Within LAK ΔSCF on r²SCAN geometries, a Ga atom (neighbours O at 1.83, 1.83, 1.83 and 1.92 Å; nearest metal In at 2.93 Å) in a-InGaZnO4 cooled at a rate of 3 × 10¹² K/s (sample 7, generated by quenching, no defect introduced) (remark: not checked against measurements; a learned potential made the glass) is found to have a Ga 2p chemical shift in binding energy, referenced to the average of all Ga sites in the defect-free film of 0.34 eV.